Sr3CuPtO6 (C2/c), (11-1) surface, ending in Sr over Sr and 2 O, from the bulk band edges | HSE | electron affinity 0.61 eV
Sn2P2S6 (Pc), (011) surface, ending in half a plane of Sn over S, from the bulk band edges | HSE | electron affinity 2.93 eV
BiCuO2(010) slab (No. 11), terminated by BiCuO2 over BiCuO2, from the bulk band edges | HSE | electron affinity 3.40 eV
ordered Ba0.25Sr0.75TiO3(100) slab (No. 107), terminated by BaSr3O4 over Ti4O8, from the bulk band edges | r²SCAN | electron affinity 1.27 eV
Sr2Zn2Sb2O(10-11) slab (No. 194), terminated by half a plane of SrZn2 over O, from the bulk band edges | HSE | electron affinity 2.10 eV
BaSiN2(010) slab (No. 64), terminated by Ba over 2 N, from the bulk band edges | HSE (remark: The ionisation energy lies outside the usual range, so it may be wrong) | electron affinity -2.07 eV
ordered AgCd0.5Zn1.5GaS4(001) slab (No. 1), terminated by AgGaS2 over S, from the bulk band edges | HSE | electron affinity 3.92 eV
Na3YBr6 (sodium yttrium bromide) (No. 14), (10-1) surface, terminated by Br over Br, Br and Na, from the bulk band edges | r2SCAN+rVV10 | electron affinity 2.81 eV
Ni3Se4O10Cl2(010) slab (No. 12), terminated by 3 O over Ni, from the bulk band edges | r2SCAN+U | electron affinity 3.31 eV
C3H8Cl5N2NaO2Os (P-1), (001) surface, ending in H over C, H, half a plane of C, half a plane of H, half a plane of C, N, N and H, from the bulk band edges | HSE | electron affinity 3.18 eV
NaInI4 (sodium tetraiodoindate) (No. 14), (10-3) surface, terminated by Na0.5I (out of NaInI4) over Na0.5InI3 (out of NaInI4) and NaInI4, from the bulk band edges | r2SCAN+rVV10 | electron affinity 3.41 eV
Lu2Cu(SO4)2(TeO3)2(01-1) slab (No. 2), terminated by O over O, half a plane of S, O, O and Lu, from the bulk band edges | r²SCAN | electron affinity 7.05 eV
ordered AgInTe0.5Se1.5(001) slab (No. 5), terminated by Se over In, from the bulk band edges | r2SCAN+rVV10 | electron affinity 5.22 eV
Ba2P6O17(10-1) slab (No. 4), terminated by O (out of BaO) over half a plane of O, half a plane of O, P, O, Ba (out of BaO) and O, from the bulk band edges | r²SCAN | electron affinity 2.90 eV
Ag2SiS3(100) slab (No. 14), terminated by Ag over S, from the bulk band edges | r²SCAN | electron affinity 3.82 eV
cubic potassium hexafluoromanganate(IV), (111) surface, terminated by K over 3 F, from the bulk band edges | HSE | electron affinity 3.77 eV